{"formula": "ZnAl8As9", "sg": "I-4m2", "xc": "DFT (r2SCAN)", "formation energy [eV atom⁻¹]": -0.54}
{"formula": "ThBi", "sg": "Pm-3m, no. 221", "xc": "DFT (PBE)", "formation energy [eV atom⁻¹]": -0.55}
{"formula": "CsPbZrF7", "sg": "C2/m, no. 12", "xc": "DFT (r2SCAN)", "formation energy [eV atom⁻¹]": -3.45}
{"formula": "UIrSi3", "sg": "I4mm", "xc": "DFT (r2SCAN)", "formation energy [eV atom⁻¹]": -0.69}